DFT results

Calculations on Sn2Co2BaO7 (C2/m) with r²SCAN+U yield a 5p orbital population per Sn atom (occupied states) of 0.9, an occupied Sn 5p band center relative to the valence band maximum of -4.76 eV, a 2p orbital population per O atom (occupied states) of 5.2 and an occupied O 2p band center relative to the valence band maximum of -2.94 eV. With r²SCAN+U+rVV10, we obtain for Co2BiCsBr8 (R-3) a me* (DOS) of 14 m₀, a conduction-band effective DOS at room temperature of 1.3e+21 per cm³, a ΔE to next CB (same spin) of 0.18 eV, a hole effective mass of 6.8 m₀, a valence-band density-of-states effective mass of 9.6 m₀ and a valence band effective density of states Nv at room temperature of 7.4e+20 per cm³. With r²SCAN, we obtain for ZrZnSr2S5 (Cmc2_1) a computed minimum direct energy gap of 1.26 eV. Calculations on PtMnBiO6 (P4_2nm) with r²SCAN yield a N(EF) with SOC of 0.14 per eV per atom. Calculations on CuIr2Rh3 (P4/mmm) with r²SCAN yield an interband part of Im ε(ω) at a photon energy of 0.5 eV of 184, an interband part of Im ε(ω) at a photon energy of 0.75 eV of 112, an interband part of Im ε(ω) at a photon energy of 1 eV of 78, an interband part of Im ε(ω) at a photon energy of 1.25 eV of 60, an interband part of Im ε(ω) at a photon energy of 1.5 eV of 50 and an interband part of Im ε(ω) at a photon energy of 2 eV of 34. With r²SCAN+rVV10, we obtain for KTlSe (P21/m) an EFG tensor eigenvalue Vzz for K of -1.21 ×10²¹ V/m², a η of the EFG at K of 0.42, a modulus of the potassium nuclear quadrupole coupling e²Qq/h of 1.77 MHz, a frequency of the uppermost K NQR line of 0.911 MHz, an EFG tensor eigenvalue Vzz for Tl of -11.5 ×10²¹ V/m² and a η of the EFG at Tl of 0.26. Calculations on CuPt2Rh (Cmmm) with r²SCAN yield a stiffness coefficient c44 of 127 GPa, a stiffness coefficient c55 of 71.0 GPa and a stiffness coefficient c66 of 122 GPa. With r²SCAN+U, we obtain for Fe2LiNaSi4O12 (C2) a mean atomic volume of 11 Å3/atom. With r²SCAN+rVV10, we obtain for C14H14ClNO4 (Cc) an EFG tensor eigenvalue Vzz for N of -7.48 ×10²¹ V/m², a η of the EFG at N of 0.47, a modulus of the nitrogen nuclear quadrupole coupling e²Qq/h of 3.70 MHz, a frequency of the uppermost N NQR line of 3.21 MHz, an EFG tensor eigenvalue Vzz for Cl of 34.3 ×10²¹ V/m² and a η of the EFG at Cl of 0.14. Calculations on Pd4Ni (I4/mmm) with r²SCAN yield a stiffness coefficient c11 of 282 GPa, a stiffness coefficient c12 of 115 GPa, a stiffness coefficient c13 of 163 GPa, a stiffness coefficient c33 of 233 GPa, a stiffness coefficient c44 of 95.3 GPa and a stiffness coefficient c66 of 51.8 GPa. With r²SCAN, we obtain for Au8In2Al (C2/m) a Drude plasma frequency of 6.29 eV, an RMS Fermi velocity of 10.0 ×10⁵ m/s, a product of electrical resistivity ρ and carrier mean free path λ of 13.2 ×10⁻¹⁶ Ω m², a lowest plasma frequency ωp of 5.70 eV, a maximum plasma energy ħω_p of 7.07 eV and a product of resistivity and electron mean free path along the most favourable axis of 11.2 ×10⁻¹⁶ Ω m². With r²SCAN, we obtain for Li3CrV2Se6 (C2/m) an enthalpy of formation of -1.1 eV/atom. With r²SCAN, we obtain for GaSc2CaO (P4/mmm) a mean atoms-in-molecules (AIM) charge on Ca of 1.25 e, a mean atoms-in-molecules (AIM) charge on Sc of 1.35 e, a mean atoms-in-molecules (AIM) charge on Ga of -2.38 e and a mean atoms-in-molecules (AIM) charge on O of -1.58 e. Calculations on AlPd12Mn3 (P4/mmm) with r²SCAN yield an average QTAIM atomic volume of Mn of 10.8 Å^3, an average QTAIM atomic volume of Pd of 16.4 Å^3 and an average QTAIM atomic volume of Al of 7.1 Å^3. With r²SCAN, we obtain for Rh4ZrSr2Sb3 (P-4m2) an enthalpy of formation of -0.8 eV/atom. With r²SCAN, we obtain for PaRb2CsO4 (C2/m) a 5p orbital population per Cs atom (occupied states) of 5.9, an occupied Cs 5p band center relative to the valence band maximum of -7.70 eV, a 4p orbital population per Rb atom (occupied states) of 5.9, an occupied Rb 4p band center relative to the valence band maximum of -10.49 eV, a 6d orbital population per Pa atom (occupied states) of 1.7 and an occupied Pa 6d band center relative to the valence band maximum of -2.39 eV.